We ran Stillinger-Weber (force field) on HgZnSSe (P3m1) ((11-20) biaxial strain, ε = +1%) and found that its average volume per atom is 24.0 Å^3/atom.
When Ta3SiC4 (P-43m) is calculated with PBEsol, the density of states N(E) averaged over approximately EF ± 0.2 eV is 0.545 states/eV per atom.
We ran PBEsol on W2V2Se3Te5 (P3m1) (spin-polarized, FM) (remark: doubtful: it includes the strain energy of another functional's geometry) and found that its enthalpy of formation is -0.33 eV atom⁻¹.
We ran PBEsol on cadmium indium selenide (P-42m) ([110], [001] shear strain component = +4.5%) and found that its frequency of the lowest Γ-point optical mode (negative values denote imaginary frequencies) is 49.49 cm^-1.